We ran ωB97M-V//r2SCAN+rVV10 on the etch reaction HfO2(s) + 4 CH3SH(g) → Hf(SCH3)4(g) + 2 H2O(g) of bulk HfO2 in P21/c (remark: only r2SCAN+rVV10 has a lab check's verdict) and found that its overall reaction energy per atom removed is 3.94 eV. When an O atom (bonded to 2 In and 1 Zn; to 2 In and 2 Zn without the defect; 2.75 Å from the defect) at an O vacancy holding one H (charge +1; as H on metal; the missing O was bonded to 3 In; nearest metals In at 2.0 Å, In at 2.5 Å, Zn at 2.8 Å, In at 2.9 Å and In at 3.3 Å) in amorphous oxide with a metal composition of In:Ga:Zn = 4:2:3 is calculated with r²SCAN (remark: such values missed their lab check; a learned potential made the glass), the quadrupole coupling C_Q of ¹⁷O is 3.91 MHz and the field-gradient asymmetry η is 0.61.